At the DFT (LDA) level, a bilayer of MoSiGeN4 (N-Si-N-Mo-N-Ge-N from the bottom) on WSi2N4 sliding from AbBcBbA BcCaCcB to AbBcBbA CaAbAaC stacking (sites lettered from the bottom, anions in capitals, strained to a common lattice) (remark: not checked against measurements) shows a cell parameter a of 2.905 Å, an electrostatic potential step change (top − bottom, in vacuum) of -305.9 mV, a switchable 2D polarization (half the absolute change in out-of-plane dipole moment per unit area) of 1.354 pC/m, a sliding barrier (out of AbBcBbA BcCaCcB stacking) of 10.78 meV per unit cell, a sliding barrier per area (out of AbBcBbA BcCaCcB stacking) of 1.476 meV/Å² and a sliding barrier (out of AbBcBbA CaAbAaC stacking) of 10.69 meV per unit cell.
According to rev-vdW-DF2, an antiparallel bilayer of H-WTe2 on ZrS2 sliding from AbC AcA to AbC BaB stacking (sites lettered from the bottom, anions in capitals, strained to a common lattice) (remark: not checked against measurements) has a cell parameter a of 3.589 Å.
At the DFT (LDA) level, a 5-layer stack of H-MoTe2 in AbA BcB CaC AbA CaC stacking (sites lettered from the bottom, anions in capitals) (remark: not checked against measurements) shows a lattice constant set equal to that of the freestanding monolayer of 3.465 Å, an electrostatic potential jump from the vacuum below to the vacuum above of -138.7 mV and a vertical electric polarisation P_2D (upwards taken as positive) of -1.228 pC/m.
At the r2SCAN+rVV10 level, a bilayer of α-In2Se3-type In2Te3 (fourfold side down) on α-In2Se3-type In2Te3 (fourfold side up) sliding from AcBbA BaAcB to AcBbA CbBaC stacking (sites lettered from the bottom, anions in capitals) (remark: not checked against measurements) shows a lattice constant set equal to that of the freestanding monolayer of 4.324 Å, a magnitude of ΔV across a lone α-In₂Se₃-type In₂Te₃ layer on this lattice of 1.005 V, an interlayer binding energy (in AcBbA CbBaC stacking) of 14.96 meV/Å² and a peak interlayer shear stress (out of AcBbA CbBaC stacking) of 313 MPa.
At the rev-vdW-DF2 level, an antiparallel bilayer of Sb2Te3 sliding from AbCaB CbAcB to AbCaB AcBaC stacking (sites lettered from the bottom, anions in capitals) (remark: not checked against measurements) shows a lattice constant set equal to that of the freestanding monolayer of 4.275 Å, an electrostatic potential step change (top − bottom, in vacuum) of -111.8 mV, a switchable 2D polarization (half the absolute change in out-of-plane dipole moment per unit area) of 0.495 pC/m, a second-order 2D elastic constant C11 of a single sheet of 60.4 N/m and a second-order 2D elastic constant C12 of a single sheet of 15.5 N/m.
At the optB86b-vdW level, a bilayer of H-WSeTe (Se-W-Te from the bottom) sliding from AbA BaB to AbA CbC stacking (sites lettered from the bottom, anions in capitals) (remark: not checked against measurements) shows a lattice constant set equal to that of the freestanding monolayer of 3.410 Å, an electrostatic potential step change (top − bottom, in vacuum) of -47.4 mV and a switchable 2D polarization (half the absolute change in out-of-plane dipole moment per unit area) of 0.210 pC/m.